{"formula": "XeF₂ on H-terminated Si(110), all top-layer Si dangling bonds capped by H", "case": "coverage 0.80 per nm², reacted: split into Xe (unbound) and 2 × F (on Si), 2 Xe-F bonds opened", "xc": "HSE06-D3//r²SCAN+rVV10", "remark": "not checked against measurements; other products may be lower", "reactive adsorption energy from the gas (negative if exothermic) [eV]": -6.37}
{"formula": "SF₆ on bare C54-phase TiSi₂(001)", "case": "coverage 0.64 per nm², reacted: split into SF3 (on Si) and 3 × F (on Ti), 3 S-F bonds opened", "xc": "rev-vdW-DF2", "remark": "not checked against measurements; the thin slab distorts; the surface is metastable, as it has a lower form", "reactive adsorption energy from the gas (negative if exothermic) [eV]": -7.08}
{"formula": "SiH4 adsorbed on bare Ni(111)", "case": "coverage 1.20 per nm², reacted: split into SiH3 (on Ni) and H (on Ni), 1 Si-H bond opened", "xc": "vdW-DF2", "remark": "the same calculation in r2SCAN+rVV10 missed its lab check", "reactive adsorption energy from the gas (negative if exothermic) [eV]": -0.82}
{"formula": "SiMeCl3 adsorbed on bare Ge(100), with buckled dimers (p(2×2))", "case": "coverage 0.78 per nm², reacted: split into SiCH3Cl2 (on Ge) and Cl (on Ge), 1 Si-Cl bond opened", "xc": "HSE06-D3//r²SCAN+rVV10", "remark": "the same calculation in r2SCAN+rVV10 missed its lab check; other products may be lower", "reactive adsorption energy from the gas (negative if exothermic) [eV]": -1.91}
{"formula": "ethanethiol on the clean Rh(111) surface", "case": "coverage 1.01 per nm², reacted: split into C2H5S (on Rh) and H (on Rh), 1 S-H bond opened", "xc": "r²SCAN+rVV10", "remark": "this method missed its lab check; other products may be lower", "reactive adsorption energy from the gas (negative if exothermic) [eV]": -2.95}
{"formula": "NF₃ adsorbed on OH-terminated amorphous SiO₂ (4.1 OH nm⁻²)", "case": "coverage 0.69 per nm², reacted: split into NOF (with O from the surface, unbound) and 2 × F (on Si), 2 F-N bonds opened", "xc": "RPBE-D3//r²SCAN+rVV10", "remark": "the same calculation in r2SCAN+rVV10 missed its lab check; one small patch, and a learned potential made the glass; the surface is metastable, as it has a lower form; other products may be lower", "reactive adsorption energy from the gas (negative if exothermic) [eV]": -4.50}
{"formula": "acetic acid adsorbed on hydroxylated monoclinic HfO2(-111), with 2.3 terminal OH and 2.3 bridging OH per nm²", "case": "coverage 0.76 per nm², reacted: split into C2H3O2 (on Hf) and H (on O), 1 O-H bond opened", "xc": "HSE06-D3//r²SCAN+rVV10", "remark": "not checked against measurements; other products may be lower", "reactive adsorption energy from the gas (negative if exothermic) [eV]": -2.42}
{"formula": "2,2,6,6-tetramethyl-3,5-heptanedione (enol) adsorbed on bare Cu2O(111)", "case": "coverage 0.81 per nm², reacted: split into C11H19O2 (on Cu) and H (on O), 1 O-H bond opened", "xc": "r²SCAN+rVV10", "remark": "other products may be lower", "reactive adsorption energy from the gas (negative if exothermic) [eV]": -1.79}